DFT results

Q: What does PBEsol give for silicon-site gallium (Ga_Si) in NbCoSi in P4/nmm (substitution level 1/8)?
A: The substitutional energy is 1.3 eV.

Q: What does r2SCAN give for selenium-site iodine (I_Se) (site 1 of 3) in Hg5ZnS3Se3 in P3m1 (substitution level 1/9) (remark: doubtful)?
A: The substitutional energy is 0.2 eV.

Q: What does vdW-DF3-opt1 give for silicon-site bismuth (Bi_Si) in IrPtSi in F-43m (substitution level 1/8) (remark: doubtful: it includes the strain energy of another functional's geometry)?
A: The substitutional energy is 4.3 eV.

Task: estimate the r2SCAN result for indium-site tin (Sn_In) (site 1 of 6) in ordered In0.75Al0.25N in P3m1 (substitution level 1/18).
Answer: substitutional energy 0.5 eV

Q: What does LDA give for tin-site lead (Pb_Sn) in Ti3Sn in Pm-3m (substitution level 1/8) (remark: doubtful: it includes the strain energy of another functional's geometry)?
A: The substitutional energy is 0.9 eV.

Q: What does PBEsol give for aluminum-site lead (Pb_Al) (next to 6 Al, 2 Nb and 4 Ti) in Ti4NbAl5 in Cm (substitution level 1/15)?
A: The substitutional energy is 1.3 eV.

Q: What does HSE06 give for titanium-site cadmium (Cd_Ti) in CaTi2O4 in Cmcm (substitution level 1/12) (remark: doubtful: the cell isn't fully relaxed)?
A: The substitutional energy is 4.1 eV.

Q: What does PBEsol give for aluminum-site lead (Pb_Al) (site 4 of 4) in Mo3Al8 in C2/m (substitution level 1/24)?
A: The substitutional energy is 2.9 eV.

Q: What does r2SCAN+rVV10 give for gallium-site boron (B_Ga) (next to 4 N) in Ga5AlN4P2 in R3 (substitution level 1/10)?
A: The substitutional energy is 2.9 eV.

Q: What does r2SCAN give for zinc-site cadmium (Cd_Zn) in Zr5ZnSb3 in P6_3/mcm (substitution level 1/4)?
A: The substitutional energy is 0.9 eV.

Task: estimate the PBEsol result for oxygen-site phosphorus (P_O) (site 2 of 4) in carlfriesite (CaTe3O8) (substitution level 1/16).
Answer: substitutional energy 3.9 eV

Q: What does r2SCAN give for Cl substituting for O (site 1 of 3) in CdGa2O4 in Ama2 (1 in 24)?
A: The substitutional energy is 2.1 eV.

Q: What does r2SCAN+SOC give for Ca substituting for Ba in BaSi2 in P6/mmm (1 in 12)?
A: The substitutional energy is 0.5 eV.

Task: estimate the r2SCAN+rVV10 result for oxygen-site carbon (C_O) in cubic perovskite SrTiO3 (substitution level 1/24).
Answer: substitutional energy 8.9 eV

Task: estimate the MS-PBEl result for S substituting for Se in BeZn3Se4 in P-43m (1 in 16) (remark: doubtful: it includes the strain energy of another functional's geometry).
Answer: substitutional energy -0.2 eV

Q: What does r2SCAN give for Ge substituting for As (next to 2 Al and 2 B) in Al3B2As5 in Cm (1 in 25) (remark: doubtful)?
A: The substitutional energy is 1.4 eV.

Task: estimate the AM05 result for sulfur-site selenium (Se_S) (next to 1 Ag, 2 Y and 1 Zr) in YAgZrS4 in Imma (substitution level 1/16) (remark: doubtful: it includes the strain energy of another functional's geometry).
Answer: substitutional energy 0.3 eV

Q: What does HSE06 give for gallium-site hafnium (Hf_Ga) in rocksalt GaN (substitution level 1/27) (remark: doubtful: it includes the strain energy of another functional's geometry)?
A: The substitutional energy is -2.8 eV.

Task: estimate the PET-OMat-S (machine-learned potential) result for nickel-site cobalt (Co_Ni) in Mg5Ni in P-62m (substitution level 1/6).
Answer: substitutional energy 0.7 eV

Q: What does SG4 give for calcium-site magnesium (Mg_Ca) in CaRuZn in C2/m (substitution level 1/12) (remark: doubtful: it includes the strain energy of another functional's geometry)?
A: The substitutional energy is 0.1 eV.

Q: What does r2SCAN give for oxygen-site sulfur (S_O) (site 2 of 2) in KSrNb2O6 in Cmmm (substitution level 1/18)?
A: The substitutional energy is 4.3 eV.

Task: estimate the HSE06 result for Ca substituting for Mg in zinc-blende MgSe in F-43m (1 in 27) (remark: doubtful: it includes the strain energy of another functional's geometry).
Answer: substitutional energy -0.8 eV

Task: estimate the r2SCAN result for zirconium-site manganese (Mn_Zr) in Co2ZrSi2 in I4/mmm (substitution level 1/5).
Answer: substitutional energy 2.7 eV

Task: estimate the r2SCAN+SOC result for F substituting for Cl in Cs2SnCl2At2 in I4/mmm (1 in 10) (remark: doubtful: it includes the strain energy of another functional's geometry).
Answer: substitutional energy -1.3 eV